DFT results

compound, symmetry, theory, B_0 [GPa]
Br3ClCs2Mg, Immm, DFT (PBEsol), 18
Ir3Mg2Zn3, Amm2, DFT (PBEsol), 158
Cu2Mg4Y3, C2/m, PET-OMAD-S (machine-learned potential), 45
cubic inverse perovskite Ca3OSi, -, MACE-MPA-0+D3(BJ) (machine-learned potential), 66